DFT results

Calculations on Fe5Sn(311) surface in No. 65 with DFT-r2SCAN yield a surface energy of 1.81 J/m2.

Calculations on Ba2MoO5(001) surface in No. 62 with DD-RSH-CAM, as a correction to r2SCAN+rVV10 (remark: about 0.9 eV more on a face of like energy) yield an ionisation energy by DD-RSH-CAM of 5.31 eV and an electron affinity by DD-RSH-CAM of 0.76 eV.

Calculations on YSb3Se6 in No. 11 with r2SCAN+rVV10 yield a volume of 27.7 Å³/atom.

With DFT-HSE06, we obtain for ZrGe2O6 in No. 162 a strongest infrared line in HSE06 of 471 cm⁻¹, a strength of the strongest infrared line in HSE06 of 2947 km/mol per formula unit, a strength per volume of all the infrared lines in HSE06 of 103.19 km/mol per Å³, a share of the strongest infrared line in the strength of all, in HSE06 of 31 % and a highest vibration at Γ, without the longitudinal shift, in HSE06 of 779 cm⁻¹.

Calculations on Pr2ErSi2(310) surface in No. 127 with DFT-r2SCAN yield a surface energy of 1.19 J/m2.

Calculations on a substitutional vanadium impurity at the Ge site in strontium germanate in No. 221 with r2SCAN, against HSE06's band edges yield a defect's donor level, below the conduction-band bottom of 0.11 eV and a defect's deepest level, from the nearer band edge of 0.11 eV.

With r2SCAN+rVV10, we obtain for SbTeS5 in No. 1 a net magnetic moment of 0.00 μB/atom.

Calculations on the (041) surface of Sr3Pt2Ga in Cmcm with DFT-r2SCAN yield a work function of 2.39 eV.

Calculations on Ta4Ni9Cu3(100) surface in No. 25 (treated as non-magnetic) with DFT-r2SCAN yield a surface energy of 2.39 J/m2.

With r2SCAN+rVV10, we obtain for Cu2SnTe2Se(112) surface in No. 44 a surface energy of 0.50 J/m2.

Calculations on Ga2MoO6 in No. 136 with G0W0 with spin-orbit coupling yield a calculated band gap of 2.03 eV.

With DFT-r2SCAN, we obtain for Er2NiCu in Amm2 a density of 9.63 g/cm³, an energy above competing phases of 2 meV/atom and a states at Fermi level of 0.54 per eV per atom.